Calculated properties

PtAl2 [Fm-3m], interstitial N, under 1 bar each of NH3 and H2, if no compound forms
functional: PBEsol on rescaled r2SCAN geometries
remark: not checked against measurements; a lower, broken-up form of the interstitial isn't counted
log₁₀ ceq (dissolved N atoms per host atom, T = 100 °C): -25.7
log₁₀ ceq (dissolved N atoms per host atom, T = 400 °C): -13.5
log₁₀ ceq (dissolved N atoms per host atom, T = 800 °C): -7.6

amorphous Ta2O5 with 4.7×10¹⁴ OH/cm², MoO2Cl2 adsorbed on a full inhibitor layer of ethanol (bound by EtOH + OH* → C2H5O* + H2O; 4.7 per nm²), 1.27 nm² cell
functional: ωB97M-V//r2SCAN+rVV10
remark: not checked against measurements; one patch of a glass that a learned potential made; the slab has a lower form
adsorption energy for molecular (undissociated) adsorption, negative if favourable: -0.98 eV

nitrogen substituting for oxygen in amorphous gallium zinc oxide with Ga:Zn = 1:1, at an O site originally bonded to Ga at 1.79 Å, Zn at 1.90 Å, Zn at 1.95 Å, Fermi level at the conduction band minimum, against ½N2 and ½O2
functional: r2SCAN
remark: a learned potential made the glass; not checked against measurements, and a related check on crystals missed; one site in one model
formation energy in charge state -1: 3.89 eV

clean Si(001)-2×1 at an in-plane strain of +1.5%, reaction Ga (second layer) + Si (top layer) → Ga (top layer) + Si (second layer) (direct exchange between the top two layers; the two bonded atoms swap places directly, with no adatom or vacancy to help), 2.44 nm² cell
functional: r2SCAN+rVV10
remark: a bare dimer is flat rather than buckled in some state; on this stretched face a flat dimer may be lower
ΔE_ZPE of activation: -0.04 eV
ZPE contribution to the reaction energy ΔE: 0.01 eV

indium gallium zinc oxide [P2/m], nitrogen in an interstitial position, Ga and Zn ordered in rows, charge +2, C1 symmetry, local vibrational mode: the highest of 3 found about its light atoms
functional: HSE06 at r2SCAN's lattice
remark: its lab check passed, but had no case like this; further local modes may be missing
mode frequency (harmonic): 1246 cm-1

Si(100)-(2×1), with one H on each dimer atom, reaction SiCl4 → SiCl3* + Cl* (opening one of the surface's Si-Si bonds), 1.18 nm² cell
functional: ωB97M-V//r2SCAN+rVV10
remark: r2SCAN+rVV10 missed its lab check on barriers; other bonds change too
activation energy Ea referenced to the adsorbed state: 2.35 eV
apparent activation energy relative to the separated reactants: 1.95 eV

(22-41) twin in MoP (WC prototype)
functional: RPBE
remark: not checked against measurements
work of separation: 2.64 J/m2

gallium mononitride, tantalum replacing gallium, charge +2
functional: HSE06
remark: from a small supercell, whose images affect the defect strongly
Ta–N distance to the 4 nearest N neighbors: 1.94 angstrom
k_stretch(Ta–N) for the 4 nearest N atoms: 19.4 eV/Å²

O(2×1)/Mo(110) with threefold-hollow adsorption at θ_O = 0.5, C atom (bonded to H, 2 C and Hf; one of 5 alike) of intact adsorbed HfCp(NMe2)3, coverage 0.89 per nm²
functional: r2SCAN on r2SCAN+rVV10 geometries
remark: at best metastable, as a reacted form is lower; the hole is probably overscreened in this small cell; a charge-transfer final state, so the main line may lie higher
Bader charge on C in the core-hole state, including the charge of the hole: -1.31 e
adsorbate Bader electron gain in the core-hole state (overstates charge transfer): 0.59

one Al atom on free-standing monolayer 1H-MoSe2 with one Mo vacancy
functional: RPBE on r2SCAN+rVV10 geometries
remark: the same calculation in r2SCAN+rVV10 missed its lab check
adsorption energy at the most stable site, relative to the isolated atom (positive = bound): 6.04 eV
ΔE at the most stable site, relative to an adatom on the defect-free sheet: -5.26 eV

gaseous Mo(tBu)F5, name: (tert-butyl)pentafluoromolybdenum
functional: r2SCAN-D4//ωB97X-D3(BJ)
remark: not checked against measurements
vertical ionization energy: 9.80 eV
adiabatic ionization energy (cation is a weakly bound complex of fragments): 7.50 eV
vertical EA: 2.40 eV
adiabatic electron affinity (EA_a): 3.02 eV
vertical detachment energy (VDE) of the anion: 3.31 eV

amorphous mixed oxide of indium, gallium and zinc in the atomic proportions 1:3:6, O atom (bonded to 2 Ga and 1 Zn; 3.10 Å from the defect) at interstitial H (charge -1; as H on metal; nearest metals Zn at 1.6 Å, Ga at 2.4 Å, Zn at 2.8 Å, Zn at 2.9 Å and Zn at 3.0 Å)
functional: HSE06 on r2SCAN geometries
remark: such values missed their lab check; a learned potential made the glass; usually not the lowest form at this charge
¹⁷O quadrupole coupling C_Q (eQV_zz/h): 5.52 MHz

RuCp2 adsorbed on Ru(0001) precovered with 1.3 (Cp) per nm², 1.59 nm² cell
functional: optB88-vdW//rev-vdW-DF2
remark: the same calculation in rev-vdW-DF2 missed its lab check on clean surfaces; it binds differently on the clean surface
E_ads − E_ads(clean surface), positive if weaker: 0.19 eV

Co–As pair (neutral atoms, isolated), lowest electronic state found
functional: scalar-relativistic r2SCAN
E(next) − E(lowest) for the electron configurations found at R = 0.7 Å: 0.79 eV
E(next) − E(lowest) for the electron configurations found at R = 0.8 Å: 0.10 eV
E(next) − E(lowest) for the electron configurations found at R = 0.9 Å: 0.04 eV
E(next) − E(lowest) for the electron configurations found at R = 1 Å: 0.83 eV
E(next) − E(lowest) for the electron configurations found at R = 1.1 Å: 0.03 eV
E(next) − E(lowest) for the electron configurations found at R = 1.2 Å: 0.14 eV

amorphous mixed oxide of indium, gallium and zinc in the atomic proportions 2:3:1, Ga atom (neighbours O at 1.80, 1.87, 1.87 and 1.89 Å; nearest metal Ga at 3.11 Å; 4.17 Å from the defect) at an O vacancy (charge +1; the missing O was bonded to 2 In, 1 Ga and 1 Zn; nearest metals In at 1.9 Å, Zn at 2.2 Å, In at 2.4 Å, Ga at 2.6 Å and Ga at 3.7 Å)
functional: r2SCAN
remark: not checked against measurements; a learned potential made the glass; it may ionize in a larger cell; this method's Ga and In couplings were 30 to 70% too small in two measured radicals; the isotropic part lacks core polarization; this form is never the stable one in HSE06
isotropic ⁶⁹Ga hyperfine interaction A_iso: 89.1 MHz
principal value of A(⁶⁹Ga) with the smallest magnitude: 86.1 MHz
intermediate-magnitude principal value of the ⁶⁹Ga hyperfine tensor: 86.6 MHz
largest-magnitude ⁶⁹Ga A-tensor principal component: 94.5 MHz

substrate-free HfO2 film with a thickness of 4 cation layers, cut parallel to the (011) plane of the polar Pca21 crystal, polar axis c, with 3 H2O taken up on each face and 1 × (H⁺ taken off on the positive face and H⁺ added on the negative face) per 37 Å² cell
functional: r2SCAN+rVV10
remark: not checked against measurements; some molecules are loosely bound and turn easily; sensitive to the arrangement of H
vacuum-level shift on going from the negatively to the positively polarised face: -0.14 eV
shift in bulk-based ionization potential from the bare-slab value (averaged over both surfaces): 0.05 eV

O_Se in free-standing monolayer 1T-HfSe2
functional: HSE06
remark: a lower bound, as the guest's own compounds aren't counted; not checked against measurements
neutral dopant formation energy in Hf-rich conditions with O2(g) as the O reference: -4.90 eV
neutral dopant formation energy in Se-rich conditions with O2(g) as the O reference: -2.58 eV

Ba-alloyed SrTiO3 perovskite with 1 Ba on the Sr sublattice per 4 formula units, (110) film clamped to the lattice of SrRuO3, space group Pmm2, pseudocubic axes a ≤ b
functional: LDA
remark: not checked against measurements; functionals give different space groups; for one orientation of the dopants; omits the quantum motion that keeps real SrTiO3 non-polar; includes local shifts around the defects
mean Ti polar displacement along the a axis: 0.039 angstrom
site-averaged Ti polar displacement δb: 0.039 angstrom
average Ti polar off-centering along c: 0.000 angstrom

SiC [P63mc], Ge on C's site at the single Shockley stacking fault (4,2) on (0001), 6H polytype, Zhdanov numbers counted towards the Si face, charge 0
functional: PBEsol on r2SCAN geometries
remark: not checked against measurements
segregation energy at the site closest to the fault plane (negative = bound): 0.009 eV
ΔE_seg (most favorable site near the fault, negative = segregation favored): 0.006 eV

copper [Fm-3m], interstitial N paired with Si substituting for Cu, 108-site supercell
functional: RPBE on rescaled r2SCAN geometries
remark: not checked against measurements; only an order of magnitude, with no vibrational entropy
log10 of the equilibrium association constant K = [XY]/([X][Y]) in dilute solution at 100 °C (pair and free-solute concentrations per host atom): 7.6
log10 of the equilibrium association constant K = [XY]/([X][Y]) in dilute solution at 400 °C (pair and free-solute concentrations per host atom): 4.6

otherwise clean Si(001)-(2×1) surface, reaction Br* + H* → HBr(g) (recombinative desorption) at the two atoms of one dimer (Si-Br and Ge-H), 2.36 nm² cell
functional: rev-vdW-DF2//r2SCAN+rVV10
remark: not checked against measurements
reaction energy with products at infinite separation: 2.23 eV

the reaction MoHCp2* → MoH(Cp)* + (Cp)* on Si-terminated hexagonal MoSi2(10-11)
functional: harmonic transition-state theory on rev-vdW-DF2
remark: this method missed its lab check on barriers; the surface itself rearranges; a stray imaginary mode, so a lower structure may lie near; no saddle was found on the path
base-10 logarithm of the forward reaction rate constant in s⁻¹ at 200 °C: 12.2
base-10 logarithm of the forward reaction rate constant in s⁻¹ at 300 °C: 12.7
base-10 logarithm of the forward reaction rate constant in s⁻¹ at 400 °C: 13.0

amorphous Ga2O3, Ga atom (bonded to 5 O; 3.93 Å from the defect) at interstitial H (charge +1; as a hydroxyl; nearest metals Ga at 2.5 Å, Ga at 2.7 Å, Ga at 2.8 Å, Ga at 2.8 Å and Ga at 2.8 Å)
functional: r2SCAN
remark: such values missed their lab check; a learned potential made the glass; the sign means little, as η is near 1
nuclear quadrupole coupling constant C_Q of ⁷¹Ga: 10.9 MHz
EFG asymmetry parameter η: 1

SiO2/4H-SiC(11-20), added F atom (bonded to 1 C at 1.42 Å; 0.5 Å into the amorphous SiO2 from the interface) at a C dangling bond (backed by three Si) with added F (charge 0; 0.2 Å into the 4H-SiC from the interface) in a stack
functional: HSE06
remark: one small model of the interface
q_IAO(F) in the ground state: -0.31 e

corundum (aluminum(III) oxide), aluminum vacancy neighboring chlorine replacing oxygen, charge -1, spin 1/2, about C1 symmetry, nucleus: Al with 6 O at 1.82 to 1.99 Å, 1.93 Å from the atom with the most spin
functional: r2SCAN on HSE06 geometries
Voronoi spin population of the atom: -0.006 electrons

SiCl2F2* → SiClF2* + Cl* on Co/Si-terminated CoSi(100)
functional: harmonic transition-state theory on RPBE//rev-vdW-DF2
remark: an adsorbed state has a lower form, perhaps behind a barrier; DFT didn't follow the whole path; the reactant is unbound in this method, so this means little
base-10 logarithm of the forward reaction rate constant in s⁻¹ at 200 °C: 6.4
base-10 logarithm of the forward reaction rate constant in s⁻¹ at 300 °C: 7.4
base-10 logarithm of the forward reaction rate constant in s⁻¹ at 400 °C: 8.1

gaseous SF6, name: sulfur hexafluoride
functional: ωB97M-V without VV10//ωB97X-D3(BJ)
dipole moment: 0.00 D

interstitial O in amorphous In-Ga-Zn oxide (In:Ga:Zn = 3:1:1), charge 0, as a peroxide ion, with O bonded to Ga at 1.97 Å, In at 2.19 Å, and O bonded to Zn at 2.01 Å, In at 2.20 Å
functional: r2SCAN
remark: a learned potential made the glass
oxygen–oxygen bond length: 1.480 angstrom
highest harmonic wavenumber of the defect with the host atoms frozen: 886 cm-1
mean q_Bader of that O: -0.70 e

amorphous mixed oxide of indium, gallium and zinc in the atomic proportions 1:4:1, O atom (bonded to 1 In, 1 Ga and 1 Zn at 1.87 to 2.14 Å), defect-free, quenched sample 1
functional: LAK on r2SCAN geometries
remark: such values missed their lab check; a learned potential made the glass
¹⁷O quadrupole coupling C_Q (eQV_zz/h): 4.69 MHz

electron-impact ion-pair formation from gas-phase ReCl4 giving ReCl3⁺ and Cl⁻
functional: CCSD(T)//ωB97X-D3(BJ)
remark: not checked against measurements
0 K thermochemical threshold energy: 7.91 eV

bond-cleaving attack of HF, accompanied by AcOH, on the Si–N bond of the Si3N4 cluster model Si(NHSiH3)3-NH2 in water, 3 further explicit waters, etchant at 1 mol/L, its parts already together, associative path
functional: r2SCAN-D4/SMD//B3LYP-D4
remark: this method missed its lab check; ωB97M-V's Si-N barriers are far below those from measured etch rates
effective activation Gibbs energy at 25 °C (maximum rise above the lowest preceding minimum, reactants included): 30.7 kJ/mol
common logarithm of the transition-state theory (TST) rate per bond per second with 1 molar pre-associated etchant at 25 °C: 7.4

(Y, F) co-doped rutile TiO2 with 2 Y replacing Ti and 2 F replacing O in 8 formula units, lowest arrangement found, stress-free, space group P1, the ideal rutile cell's axes a ≤ b, single domain at 0 K and fixed strain
functional: PBEsol
remark: the same calculation in r2SCAN+rVV10 missed its lab check; the rutile cell is partly reconstructed; undoped rutile TiO2 comes out much too soft
mean static dielectric constant ε0: 31.4
static k-value in the a direction: 26.3
static permittivity in the b direction: 25.4
c-axis static dielectric constant: 42.5